crystal, space group, system, theory, remark, result
"free-standing ZrO2 slab (parent phase: polar orthorhombic Pca21, orientation: (001), cation layers: 4)", -, "polar axis c, with 2 H2O taken up on each face and 1 × (H⁺ taken off on the positive face and H⁺ added on the negative face) per 27 Å² cell", PBEsol on r2SCAN+rVV10 geometries, not checked against measurements, "surface energy (mean of both faces, relative to the crystal and free H2O at 0 K) -0.29 J/m²; energy relative to the bulk monoclinic (P21/c) phase and free H2O at 0 K -67.3 meV per cation; energy of the crystal that it was cut from relative to the bulk monoclinic (P21/c) phase 52.3 meV per cation"
"free-standing Hf0.5Zr0.5O2 slab (parent phase: polar orthorhombic Pca21, orientation: (111), cation layers: 2)", -, "polar axis c, Hf and Zr in alternate planes, 1×2 cell, with 1 × (O²⁻ added on the positive face and O²⁻ taken off on the negative face) per 91 Å² cell", r2SCAN on r2SCAN+rVV10 geometries, not checked against measurements; it may have no barrier to the lower form; only metastable, "surface energy (mean of both faces) 1.53 J/m²; energy relative to the bulk monoclinic (P21/c) phase 1135.1 meV per cation; energy change from the bare film (per pair of charges put on the faces, negative if favorable) 2.558 eV; vacuum level at the polarization's positive face minus that at its negative face 0.41 eV"
"slab model of the tetragonal HfO2 (001) surface (P42/nmc, free-standing, 6 cation layers)", -, "indexed on a 3.6 × 3.6 × 5.2 Å cell, with 2 × (O replaced by NH) on each face per 25 Å² cell", PBEsol on r2SCAN+rVV10 geometries, not checked against measurements; it may have no barrier to the lower form; only metastable, "surface energy (mean of both faces, relative to the crystal and free NH3 and H2O at 0 K) 2.75 J/m²; energy relative to the bulk monoclinic (P21/c) phase and free NH3 and H2O at 0 K 862.3 meV per cation; energy change from the bare film (per O replaced by NH, taking up NH3 and giving off H2O, negative if favorable) 1.037 eV"
freestanding anatase (I41/amd) TiO2 (101) slab with 3 cation layers, -, bare, r2SCAN on r2SCAN+rVV10 geometries, not checked against measurements, surface energy (mean of both faces) 0.65 J/m²; magnitude of the difference between its faces' vacuum levels 0.00 eV
TaSi2 (tantalum disilicide), "P6422, hexagonal", "(10-11) surface, outer planes as cut: Si/Si/Si/TaSi at depths of 0.0/0.1/0.7/1.2 Å", rev-vdW-DF2, not checked against measurements, surface energy (at mid-range chemical potentials) 2.17 J/m²; surface energy (Si-poor limit) 2.23 J/m²; surface energy (Si-rich limit) 2.11 J/m²